DFT results

Q: What does SevenNet-0 (machine-learned potential) give for N5Sc4Y (No. 166) (remark: without LO-TO splitting)?
A: The top zone-centre optical mode is 641 cm^-1.

Task: estimate the MACE-MPA-0 (machine-learned potential) result for Al3O6Y (No. 6) (remark: without LO-TO splitting).
Answer: top zone-centre optical mode 778 cm^-1